crystal; case; method; nearest-neighbor Se-Zr distance (charge state -2) [angstrom]; distance of the Se atom from the lattice site, charge -2 [angstrom]
m-zirconia; Se_O, on the 4e site with 3 Zr + 1 O neighbours at a mean 2.21 Å; r2SCAN; 2.45; 1.19